DFT results

r2SCAN meta-GGA run on SrLa2WO7 in #14 finished: calculated bandgap = 3.48 eV
Boltzmann equation in r²SCAN run on brownmillerite-type Ca2Al2O5 finished: coherence fraction κ_C/(κ_P + κ_C) at room temperature from r2SCAN BTE calculations = 16.13 %, κ_L,max/κ_L,min at room temperature (r2SCAN, BTE) = 1.33, minimum over directions of the lattice thermal conductivity κ_l at room temperature from r2SCAN Boltzmann transport = 4.67 W/(m·K), average frequency-normalised phonon broadening at room temperature at the r2SCAN level = 3.3 %, average lattice thermal conductivity at room temperature (r2SCAN) = 5.46 W/(m·K)
r2SCAN meta-GGA run on Li2BaPt in #59 finished: shear modulus μ = 15 GPa, modulus of elasticity in tension = 40 GPa
r2SCAN meta-GGA run on KLiTiF6 in #149 finished: magnetic moment = 0.00 μB/atom
the Boltzmann equation for a metal (on r²SCAN's electron-phonon coupling, with PBEsol's spin-orbit correction) run on HfTi3N2 in #38 finished: electron λ_mfp (300 K, r2SCAN, any SOC correction applied) = 5.1 nm, intrinsic (phonon-limited) resistivity ρ_e-ph at room temperature (r²SCAN plus SOC correction, if any) = 28.81 micro-ohm cm, electrical resistivity of a square nanowire 8 nm wide at room temperature (r2SCAN, with any SOC correction) = 21.1 micro-ohm cm, Drude relaxation time at room temperature (r2SCAN, with any spin-orbit correction) = 12.0 fs, resistivity anisotropy ρ_max/ρ_min = 3.36, phonon-limited resistivity along the most conductive direction at room temperature = 15.64 micro-ohm cm
AMSET without the carriers' screening of phonons (r²SCAN's bands fitted to HSE06's, with spin-orbit coupling) run on wurtzite-derived Mg2SbN3 finished: AMSET hole drift mobility at T = 900 K = 2 cm² V⁻¹ s⁻¹, p-type PF_max (AMSET, 900 K) = 4.4 μW/(cm K²), S (AMSET, p = 10¹⁹ cm⁻³, T = 900 K) = 517 μV K⁻¹, peak p-type ZT at 900 K with an assumed lattice thermal conductivity = 0.32, AMSET-calculated p-type mobility at 900 K along the axis with the second-highest mobility = 1 cm² V⁻¹ s⁻¹, Fröhlich scattering rate for holes in the pristine material at 900 K = 303.7 per ps
DD-r²SCANH with spin-orbit coupling run on LN-type ZnSnO3 finished: calculated bandgap = 4.19 eV; vs expt.: band gap 3.4 eV
r2SCAN meta-GGA run on (100)-oriented Ba2UO5 surface in #15 finished: surface energy per unit area = 0.63 J/m²
spin-polarised G0W0@r²SCAN run on ZnMnCr4S8 in #216, start: r²SCAN finished: energy separation from the CBM up to the lowest empty d state in one-shot GW on r2SCAN = 0.00 eV
r2SCAN meta-GGA run on V5S8 in C2/m finished: magnetic moment = 0.00 μB/atom
PBEsol with the coupling to phonons run on Er3Ni2Ga4 in P-6 finished: γ = 13.41 mJ/(mol K²)
r2SCAN meta-GGA run on YCoBC in P4/nmm finished: calculated density = 5.84 g/cm³, energy relative to the most stable decomposition products = 58 meV per atom, crystal binding energy relative to isolated atoms = 6.09 eV atom⁻¹, electronic DOS g(E_F) = 0.54 per eV per atom